{"formula": "thallium vanadium bromide (TlVBr6)", "sg": "C2/m", "xc": "GGA-PBEsol", "remark": "without LO-TO splitting", "highest zone-center phonon frequency [cm-1]": 230}
{"formula": "BaCuBSe3", "sg": "C2/m", "xc": "MACE-MPA-0 (machine-learned potential)", "remark": "without LO-TO splitting", "highest zone-center phonon frequency [cm-1]": 683}